Simulation summary

formula & symmetry & case & functional & mean density of states in a window of roughly ±0.4 eV centred on EF [states/eV per atom] & spin polarisation near the Fermi level [%] & cell spin magnetic moment [Bohr magnetons] & largest single-site spin moment (m_max) [Bohr magnetons] \\
\hline
Fe1 Ir2 Mg1 & Fm-3m & neutral Fe vacancy, 32-atom cell & r²SCAN+rVV10 & 0.632 & 18.37 & 29.77 & 3.365 \\